DFT results

r2SCAN+D3(BJ)-ATM gives cubic ordered Mg0.5Zn0.5La(110) surface (Fm-3m) (film thickness 13.4 Å) a density of states within about 0.2 eV of the Fermi energy of 0.947 states/eV per atom.
DFT-PBEsol gives cubic P1 Pd1 Sr1(001) surface (P213) (film thickness 6.4 Å) a density of states within about 0.2 eV of the Fermi energy of 0.473 states/eV per atom.
r2SCAN+SOC predicts that the (001) surface of SrCa4Ag2 (P21/m) (8.2 Å film) (remark: doubtful) has a density of states within about 0.2 eV of the Fermi energy of 0.679 states/eV per atom.
DFT-r2SCAN gives orthorhombic ordered Ta0.75Nb0.25P(100) surface (Imm2) (film thickness 6.6 Å) a density of states within about 0.2 eV of the Fermi energy of 0.276 states/eV per atom.